Computed values

V_Si near the SiO₂/Si(001) interface, model 3 (3.3 Å from interface 2 into the Si, bonded to 4 Si atoms) was studied in HSE06 (remark: one site in one model; a metastable level; a nearby site is lower; a lower state of another sort isn't counted; the defect moves or rebonds away from this site; includes a wider rearrangement of the stack; this method missed its lab check), where its 0/-2 trap level above the silicon valence band edge equals 0.92 eV, its -1/-2 trap level above the silicon valence band edge equals 0.61 eV, its distance of the (-1/-2) trap level below EC of Si equals 0.51 eV, its (-1/-2) charge transition level above the VBM of amorphous SiO₂ equals 4.76 eV and its EC − Et (-1/-2, a-SiO₂) equals 2.71 eV.